compound & space group & system & theory & remark & result \\
\hline
alpha-quartz SiO2 & P3221 & C on O's site next to Zr on Si's site, in its lowest form at each charge & r²SCAN & depends on the cell's size; not checked against measurements & relaxation volume in charge state +2 with the Fermi level at the valence band maximum 9.0 Å³; trace of the relaxation volume tensor for q = +2, E$_{F}$ at the CBM 38.8 Å³; strain derivative of the defect formation energy, dE_f/dε, for biaxial tension in the (001) plane, q = +2, E$_{F}$ at the VBM -78 meV/%; strain sensitivity of the defect formation energy under [100] uniaxial tensile stress, signed minimum over orientations (q = +2, Fermi level at VBM) -163 meV/%; max. dE_f/dε over orientations (uniaxial stress ∥ [100], tensile ε > 0, q = +2, E$_{F}$ = E$_{VBM}$) 59 meV/% \\
monoclinic hafnium(IV) oxide & - & complex of interstitial Li and Ti substituting for Hf, charge-state-specific ground-state geometry & r²SCAN & not checked against measurements & relaxation volume in charge state +1 with the Fermi level at the valence band maximum -2.3 Å³; trace of the relaxation volume tensor for q = +1, E$_{F}$ at the CBM -1.4 Å³; strain derivative of the defect formation energy, dE_f/dε, for biaxial tension in the (001) plane, q = +1, E$_{F}$ at the VBM 80 meV/%; dE_f/dε (uniaxial stress ∥ [100], tensile ε > 0, q = +1, E$_{F}$ = E$_{VBM}$) 33 meV/% \\